When Ca4RhP [P4/mmm] is calculated with r2SCAN, the K_0 is 42 GPa.
When monoclinic Pt4RhTa [C2/m, No. 12] is calculated with r2SCAN, the K_0 is 280 GPa.
When triclinic C16H38Br2N2O2 [P-1, No. 2] is calculated with r²SCAN+rVV10, the K_0 is 14 GPa.
When monoclinic Ge4La3Ni2 [C2/m, No. 12] is calculated with r2SCAN, the K_0 is 86 GPa.